When ordered MgS0.5Te0.5 (space group R3m) is calculated with HISS+SOC, the calculated energy gap is 2.39 eV.
When Cd substituting for Al in Ba3AlO5 (space group I4/mcm) (1 in 8) is calculated with PBEsol, the electronic density of states near the Fermi level (within about 0.4 eV) is 0.848 states/eV per atom.
When a (100) thin film of PtTi2 (about 8 Å thick, with rhodium in place of the outermost platinum) is calculated with PBEsol, the work function Φ is 3.70 eV.
We ran r²SCAN+D3(BJ) on a 2D slab of Cl6HfLi2 (space group R-3) (layer count 1) and found that its ionization energy is 8.52 eV.